* gaseous Cl2, name: chlorine: CCSD(T)//ωB97X-D3(BJ) (remark: not checked against measurements) EA (vertical) 0.65 eV, first VDE of the corresponding monoanion 3.91 eV
* gaseous LaF3, name: lanthanum trifluoride: ωB97M-V//ωB97X-D3(BJ) (remark: not checked against measurements) EA (vertical) 0.63 eV, adiabatic electron affinity (AEA) 0.70 eV, first VDE of the corresponding monoanion 0.91 eV
* gaseous TiCl(OH)2, name: chlorodihydroxotitanium: CCSD(T)//ωB97X-D3(BJ) (remark: not checked against measurements; spin-contaminated) EA (vertical) 0.38 eV
* gaseous WMe3, name: trimethyltungsten: ωB97M-V//ωB97X-D3(BJ) (remark: not checked against measurements; spin-contaminated) EA (vertical) 0.19 eV, adiabatic electron affinity (AEA) 0.24 eV, first VDE of the corresponding monoanion 0.23 eV
* gaseous ScI, name: scandium monoiodide: PBE0-D3(BJ)//ωB97X-D3(BJ) (remark: not checked against measurements; a ground state's spin is unsure; probably a little low, as the bonds to iodine come out too short) EA (vertical) 1.10 eV
* gaseous WOI2, name: diiodooxotungsten: r2SCAN-D4//ωB97X-D3(BJ) (remark: not checked against measurements; probably a little low, as the bonds to iodine come out too short) EA (vertical) 1.83 eV, first VDE of the corresponding monoanion 1.93 eV
* gaseous NiHI, name: hydridoiodonickel: CCSD(T)//ωB97X-D3(BJ) (remark: not checked against measurements; probably a little low, as the bonds to iodine come out too short) EA (vertical) 2.56 eV, first VDE of the corresponding monoanion 2.86 eV
* gaseous TiCl2(OtBu), name: (tert-butoxo)dichlorotitanium: ωB97M-V//ωB97X-D3(BJ) (remark: not checked against measurements; spin-contaminated) EA (vertical) 0.90 eV
* gaseous IrH, name: iridium monohydride: CCSD(T)//ωB97X-D3(BJ) (remark: not checked against measurements; includes a large, rough spin-orbit shift) EA (vertical) 1.41 eV, adiabatic electron affinity (AEA) 1.42 eV, first VDE of the corresponding monoanion 1.41 eV
* gaseous W(PF3)2, name: bis(trifluorophosphine)tungsten: ωB97M-V//ωB97X-D3(BJ) (remark: not checked against measurements; spin-contaminated) EA (vertical) 1.80 eV